DFT results

When gaseous VCl3(NEt2)⁺ (singlet, cation of: trichloro(diethylamido)vanadium) is calculated with ωB97M-V//ωB97X-D3(BJ) (remark: the ion is at best metastable), the E_el(S = 1) − E_el(S = 0) is 0.40 eV.